Calculated properties

transition-state theory on r2SCAN+rVV10 run on clean Ru(0001), reaction Ru(acac)3 → C15H20O6Ru* + H* (by C-H scission; Ru(acac)3 = tris(acetylacetonato)ruthenium) at a full inhibitor layer of butanethiol (bound by BuSH → C4H9S* + ½ H2; 5.7 per nm²), less one molecule per cell,, 1.57 nm² cell, gas at 10 Pa (remark: not checked against measurements; a product has no bond to the surface, and might desorb; with estimated vibrations) finished: log10 of the reverse rate constant in s⁻¹ (250 °C) = 3.9
transition-state theory on rev-vdW-DF2//r2SCAN+rVV10 run on F/NH-terminated amorphous Si3N4 (4.3 F nm⁻², 4.3 NH nm⁻²), reaction N-H* + Hf(OtBu)4 → N-Hf(OtBu)3* + tBuOH (Hf(OtBu)4 = tetrakis(tert-butoxo)hafnium), 1.16 nm² cell, gas at 10 Pa (remark: not checked against measurements; its edge-sharing tetrahedra may be unusually reactive; one patch of a glass that a learned potential made; the slab has a lower form) finished: Arrhenius activation energy of desorption of the gaseous product (250 °C) = 0.56 eV, log10 of the rate constant of desorption of the gaseous product in s⁻¹ (250 °C) = 12.5
rev-vdW-DF2//r2SCAN+rVV10 run on clean Cu(111), reaction HfI4 → HfI3* + I* at a full inhibitor layer of butylphosphonic acid (bound by BuPO3H2 → PC4H10O3* + ½ H2; 5.4 per nm²), 1.48 nm² cell (remark: not checked against measurements; a product has no bond to the surface, and might desorb; a surface atom is drawn up, over an unknown barrier; includes a rearrangement of the surface; the inhibitors move aside, over an unknown barrier) finished: reaction energy (from the separated reactants to the adsorbed products) = -0.53 eV
r2SCAN+rVV10 run on Si0.5Ge0.5(100) with OH on each dimer's Si and H on its Ge, on alternate sides of the row, HfCl4 adsorbed, 1.22 nm² cell (remark: one random arrangement of the alloy) finished: change in the cell's dipole moment on adsorption (positive if its positive end points outward) = -0.53 e Å, zero-point correction to the adsorption energy = 0.03 eV, harmonic entropy of adsorption (250 °C, 1 bar) = -177 J/(mol K)
transition-state theory on rev-vdW-DF2//r2SCAN+rVV10 run on bare amorphous HfO2 surface, reaction Ru(dmbd)(CO)3 → RuC9H10O3* (in which its C bonds to the surface's O; Ru(dmbd)(CO)3 = tricarbonyl(2,3-dimethylbutadiene)ruthenium), 1.19 nm² cell, gas at 10 Pa (remark: this method missed its lab check on sticking probabilities; one patch of a glass that a learned potential made; the product can fall back, so it assumes a further step that takes 1 s) finished: log10 of the net rate per site in s⁻¹, ignoring competing reactions (150 °C) = -3.7, log10 of the net rate per site in s⁻¹, ignoring competing reactions (250 °C) = -6.2, log10 of the net rate per site in s⁻¹, ignoring competing reactions (350 °C) = -8.0, log10 of the net rate per site in s⁻¹, ignoring competing reactions (450 °C) = -9.2
rev-vdW-DF2//r2SCAN+rVV10 run on clean W(110), reaction [C2H3O2]* + WF6 → F* + [C2H3O2]WF5* at a full inhibitor layer of acetic acid (bound by AcOH → C2H3O2* + ½ H2; 7.4 per nm²), 1.48 nm² cell (remark: not checked against measurements; a higher saddle may lie on the way; its electronic state is in doubt) finished: transition-state energy (relative to the separated reactants) = 2.60 eV
r2SCAN+rVV10 run on clean Rh(111), tricarbonyl(trimethylenemethane)ruthenium adsorbed, 0.99 nm² cell (remark: r2SCAN+rVV10's magnetism here may be an artefact) finished: shortest distance from the molecule's C to the surface's Rh = 1.91 Å, shortest distance from the molecule's Ru to the surface's Rh = 2.75 Å, elongation of the molecule's most stretched Ru-C bond on adsorption = 11 %, net Bader charge of the adsorbed molecule = -0.37 e
transition-state theory on ωB97M-V//r2SCAN+rVV10 (no better than guessing on published processes) run on amorphous Si3N4 surface with 4.3 NH2 and 4.3 NH groups per nm², as against an amorphous SiO2 surface with 4.1 OH groups per nm², initial uptake of bis(acetylacetonato)dicarbonylruthenium with no inhibitor, precursor at 10 Pa (remark: r2SCAN+rVV10 missed its lab check on sticking probabilities; first steps on ideal surfaces, not a film's selectivity; one patch of a glass that a learned potential made; the limits are for a further step that takes 1 s or no time; the slab has a lower form; this approach missed its lab check on selectivity; uptake on Si3N4 may be too low; uptake on SiO2 is rough) finished: lower limit of log10 of the uptake rate on Si3N4 over that on SiO2 (150 °C) = -6.5, lower limit of log10 of the uptake rate on Si3N4 over that on SiO2 (250 °C) = -0.9, upper limit of log10 of the uptake rate on Si3N4 over that on SiO2 (150 °C) = -1.9, upper limit of log10 of the uptake rate on Si3N4 over that on SiO2 (250 °C) = 0.4
transition-state theory on r2SCAN+rVV10 run on clean CoSi2(111) terminated by a Si-Co-Si trilayer, MoCl5 adsorbed on a full inhibitor layer of butanethiol (bound by BuSH → C4H9S* + H*; 3.6 per nm²), less one molecule per cell,, 1.10 nm² cell (remark: not checked against measurements; with estimated vibrations) finished: Arrhenius activation energy of molecular desorption (400 °C) = 2.50 eV, log10 of the prefactor of molecular desorption in s⁻¹ (400 °C) = 18.9, log10 of the rate constant of molecular desorption in s⁻¹ (250 °C) = -5.2, log10 of the rate constant of molecular desorption in s⁻¹ (400 °C) = 0.2, log10 of the rate constant of molecular desorption in s⁻¹ (550 °C) = 3.5
r2SCAN+rVV10 run on TiN(100) (clean surface), tricarbonyl(trimethylenemethane)ruthenium adsorbed on a full inhibitor layer of 1,3-diisopropylimidazol-2-ylidene (bound by IiPr → C9H15N2* + ½ H2; 1.7 per nm²), less one molecule per cell,, 1.78 nm² cell finished: shortest distance from the molecule's O to the surface's Ti = 2.23 Å, shortest distance from the molecule's C to the surface's Ti = 2.11 Å, height of the precursor's Ru above the undisturbed layer's top heavy atom = -1.1 Å, net Bader charge of the adsorbed molecule = -1.19 e
transition-state theory on rev-vdW-DF2//r2SCAN+rVV10 run on a-Al2O3 slab with 7.2 surface OH per nm², reaction O-H* + Si3H8 → O-SiH2(SiH3)* + SiH4, 1.11 nm² cell, gas at 10 Pa (remark: this method missed its lab check on sticking probabilities; one patch of a glass that a learned potential made; other bonds change too; the slab has a lower form; with estimated vibrations) finished: log10 of the reverse rate constant in s⁻¹ (250 °C) = -5.6, log10 of the reaction probability per collision (250 °C) = -9.8
transition-state theory on r2SCAN+rVV10 run on amorphous Ta2O5 with 4.7 OH per nm², carrying the product of O-H* + Ru(dmpd)2 → O-Ru(dmpd)* + Hdmpd, reaction Ru(dmpd)* + H2 → RuH(dmpd)* + H* (with that H on an atom that held the fragment), 1.27 nm² cell, gas at 10 Pa (remark: not checked against measurements; a lower path may exist; an unconfirmed saddle; one patch of a glass that a learned potential made; the adsorbed and transition states count from slightly different forms of the surface; the precursor's own reaction is doubtful; the slab has a lower form; with estimated vibrations) finished: log10 of the prefactor of the reaction from the adsorbed state in s⁻¹ (250 °C) = 12.5, log10 of the rate constant of the reaction from the adsorbed state in s⁻¹ (250 °C) = 1.7
transition-state theory on optB88-vdW//r2SCAN+rVV10 run on Mo(110), with half a layer of O in threefold hollows (2×1), MoO2Cl2 adsorbed on a full inhibitor layer of butanethiol (bound by BuSH → C4H9S* + ½ H2; 5.0 per nm²), 1.82 nm² cell, gas at 10 Pa (remark: not checked against measurements; with estimated vibrations) finished: log10 of the equilibrium fractional coverage by the intact molecule, ignoring reactions (400 °C) = -7.5
transition-state theory on ωB97M-V//r2SCAN+rVV10 run on methylated amorphous SiO2 (a model of SiOCH), with 2.8 Si-CH3 and 1.4 OH per nm², carrying the product of O-H* + Ru(EtCp)(NC4H4) → O-Ru(EtCp)* + pyrrole, reaction Ru(EtCp)* + H2 → RuH(EtCp)* + H* (with that H on an atom that held the fragment), 1.45 nm² cell, gas at 10 Pa (remark: not checked against measurements; one patch of a glass that a learned potential made; the product can fall back, so it assumes a further step that takes 1 s; the reference surface relaxed to a lower form; the slab may have a lower form) finished: log10 of the net rate per site in s⁻¹, ignoring competing reactions (150 °C) = -15.5, log10 of the net rate per site in s⁻¹, ignoring competing reactions (250 °C) = -14.5, log10 of the net rate per site in s⁻¹, ignoring competing reactions (350 °C) = -13.8, log10 of the net rate per site in s⁻¹, ignoring competing reactions (450 °C) = -13.3
optB88-vdW//r2SCAN+rVV10 run on wurtzite-type CoO(0001) surface with a bridging OH coverage of 5.7 nm⁻² (model of the native oxide of Co), reaction O-H* + Ru(EtCp)2 → O-Ru(EtCp)* + EtCpH (Ru(EtCp)2 = bis(ethylcyclopentadienyl)ruthenium) at a full inhibitor layer of butylphosphonic acid (bound by BuPO3H2 → PC4H10O3* + H*; 2.8 per nm²), 1.40 nm² cell (remark: not checked against measurements; an unconfirmed saddle; this method nearly closes the oxide's gap) finished: transition-state energy (relative to the separated reactants) = 2.86 eV, activation barrier (from the adsorbed state) = 4.15 eV, shift of the transition-state energy by the inhibitor (inhibited less uninhibited surface, each at its best site) = 2.23 eV
optB88-vdW//r2SCAN+rVV10 run on disordered RuO2 layer on Ru(0001), with 3.8 OH per nm² (a model of ruthenium's native oxide), reaction [C2H3O2]* + Ru(EtCp)2 → EtCp* + [C2H3O2]Ru(EtCp) (Ru(EtCp)2 = bis(ethylcyclopentadienyl)ruthenium) at a full inhibitor layer of acetic acid (bound by AcOH + OH* → C2H3O2* + H2O; 3.8 per nm²), 1.57 nm² cell (remark: not checked against measurements; its electronic state is in doubt; one patch of a glass that a learned potential made) finished: reaction energy (from the separated reactants to the separated products) = 2.46 eV
r2SCAN+rVV10 run on bare WC(0001), ending in W, reaction Ru(EtCp)2 → C14H17Ru* + H* (by C-H scission; Ru(EtCp)2 = bis(ethylcyclopentadienyl)ruthenium) at a full inhibitor layer of (dimethylamino)trimethylsilane (bound by SiMe3(NMe2) → SiC4H12N* + CH3*; 1.1 per nm²), 0.88 nm² cell (remark: not checked against measurements; an unconfirmed saddle; crowded by its periodic images) finished: activation barrier (from the adsorbed state) = 0.84 eV
rev-vdW-DF2//r2SCAN+rVV10 run on dimerized Si(100)-(2×1) slab bearing one NH2 per dimer along one side of the row and one H per dimer along the other, reaction N-H* + Hf(NEtMe)4 → N-Hf(NEtMe)3* + HNEtMe (Hf(NEtMe)4 = tetrakis(ethylmethylamido)hafnium), 1.18 nm² cell (remark: r2SCAN+rVV10 missed its lab check on barriers; crowded by its periodic images) finished: activation barrier (from the adsorbed state) = 0.32 eV, transition-state energy (relative to the separated reactants) = -0.53 eV
r2SCAN+rVV10 run on AlN(0001), with NH2 on three in four of the top Al atoms and NH3 on the rest, carrying the product of N-H* + Mo(NMe2)4 → N-Mo(NMe2)3* + HNMe2, reaction Mo(NMe2)3* + H2 → MoH(NMe2)2* + HNMe2, 1.00 nm² cell (remark: the polar slab has an unscreened field; the precursor's own reaction is doubtful; the reference surface relaxed to a lower form) finished: Bader charge of the reacting Mo atom at the transition state = 2.01 e, Bader charge of the reacting N atom at the transition state = -1.13 e
r2SCAN+rVV10 run on bare cubic TaN(100), distorted, reaction C2H3O2* + H2 → AcOH + H* at a full inhibitor layer of acetic acid (bound by AcOH → C2H3O2* + ½ H2; 5.2 per nm²), 1.54 nm² cell (remark: this method missed its lab check on layers' densities and losses; a structure isn't fully relaxed; the ideal slab's distortion is peculiar to this cell; the top comes before the co-reactant splits) finished: activation barrier (from the adsorbed state) = 1.23 eV, transition-state energy (relative to the separated reactants) = 1.16 eV
transition-state theory on optB88-vdW//r2SCAN+rVV10 run on amorphous MoO3 slab with a surface OH density of 4.1 per nm², modeling the native oxide on molybdenum, reaction O-H* + Ru(EtCp)2 → O-Ru(EtCp)* + EtCpH (Ru(EtCp)2 = bis(ethylcyclopentadienyl)ruthenium) at a full inhibitor layer of pyridine (bound by pyridine → C5H4N* + H*; 2.0 per nm²), 1.46 nm² cell, gas at 10 Pa (remark: not checked against measurements; a higher saddle may lie on the way; no saddle was found; one patch of a glass that a learned potential made; the products lie above the transition state; with estimated vibrations) finished: log10 of the reaction probability per collision (250 °C) = -9.0
transition-state theory on HSE06-D3(BJ)//r2SCAN+rVV10 run on hydroxylated monoclinic ZrO2(-111), with 4.5 bridging OH per nm², carrying the product of O-H* + Ru(EtCp)(dmpd) → O-Ru(EtCp)* + Hdmpd, reaction Ru(EtCp)* + H2 → RuH(EtCp)* + H* (with that H on an atom that held the fragment), 1.33 nm² cell, gas at 10 Pa (remark: not checked against measurements; a barrierless path may exist; the reference surface relaxed to a lower form; the surface rearranged as it relaxed; with estimated vibrations) finished: log10 of the reverse rate constant in s⁻¹ (250 °C) = 2.1
optB88-vdW//r2SCAN+rVV10 run on NiAl(110) (clean surface), reaction MoCl5 → MoCl4* + Cl* at a full inhibitor layer of butanethiol (bound by BuSH → C4H9S* + ½ H2; 6.5 per nm²), less one molecule per cell,, 0.92 nm² cell (remark: not checked against measurements; from a constrained structure, not a true saddle; the inhibitors move aside, over an unknown barrier; the reference layer relaxed to a lower form; the top may be a constrained point on the way into the layer) finished: transition-state energy (relative to the separated reactants) = 0.64 eV